Calculated properties

PBEsol gives intermetallic FeCu3 [I4/mmm] (lattice parameters set to FeIr3 values) a density of states within about 0.2 eV of the Fermi level of 0.886 states/eV per atom, a mean Fermi velocity of 3.023 10⁵ m/s, a spin polarisation near the Fermi level of -64.15 %, a shear modulus (Hill average) of 33.32 GPa, a Young's modulus (Hill average) of 86.13 GPa and an elastic constant C11 of 95.96 GPa.
r2SCAN predicts that SrSi4O9 [P-6c2] has a density of 3.421 g/cm³, a mean distance to the nearest neighbour of 1.701 Å, a lattice constant a of 6.400 Å, a lattice constant c of 9.415 Å and a mean distance from the Sr site to its 6 nearest neighbours of 2.677 Å.